* monoclinic Mg₃Be₄Te₇ (C2): r²SCAN+rVV10 bulk modulus 50 GPa
* cubic Ac₃SbTe₃ (P2₁3): r²SCAN+rVV10 bulk modulus 53 GPa
* Ac3Cu4Si4 (Immm): DFT-r2SCAN bulk modulus 87 GPa
* tetragonal CsTi₂W₅Bi (P4/nmm): r²SCAN+rVV10 bulk modulus 46 GPa
* tetragonal Na₂NdPd₂ (P4/mbm): DFT-r2SCAN bulk modulus 38 GPa
* Zn23PdO24 (C2/m): DFT-r2SCAN bulk modulus 182 GPa
* SrCe2O4 (R-3m): DFT-r2SCAN bulk modulus 110 GPa
* tetragonal RhCu₃Be₄ (P4/mmm): DFT-r2SCAN bulk modulus 168 GPa
* VWNiPt3 (Pmmn): DFT-r2SCAN bulk modulus 262 GPa
* tetragonal SrTaO₃ (I4/mcm): DFT-r2SCAN bulk modulus 192 GPa
* orthorhombic La₂Ni₃Ge₅ (Ibam): DFT-r2SCAN bulk modulus 110 GPa
* corundum-type Mg₄Nb₂O₉: r²SCAN+rVV10 bulk modulus 164 GPa
* orthorhombic Tl₂Sr₂TiNb₂O₁₀ (Ccc2): DFT-r2SCAN bulk modulus 51 GPa
* trigonal Lu₃Hf₁₃AsTe₃₁ (P3m1): DFT-r2SCAN bulk modulus 21 GPa
* AcWO4 (Cmcm): DFT-r2SCAN bulk modulus 131 GPa
* CoAu7As16 (P1): DFT-r2SCAN bulk modulus 65 GPa
* tetragonal Pr₂PdO₄ (I4/mmm): DFT-r2SCAN bulk modulus 145 GPa
* Li2NbO3 (Immm): DFT-r2SCAN bulk modulus 149 GPa
* monoclinic AgRu(SO₄)₂ (C2/m): DFT-r2SCAN bulk modulus 53 GPa
* tetragonal Ta₄Rh₇Pt₉ (P4/mmm): DFT-r2SCAN bulk modulus 281 GPa
* rhombohedral KGe₂(AsO₄)₃ (R3̄): DFT-PBEsol bulk modulus 68 GPa
* trigonal ScHf₆N₉ (P3̄1m): DFT-r2SCAN bulk modulus 171 GPa
* rhombohedral BiSiTe₃ (R3̄): r²SCAN+rVV10 bulk modulus 23 GPa
* cubic Ho₅Sc₃Ir₂Al₂ (F4̄3m): DFT-r2SCAN bulk modulus 77 GPa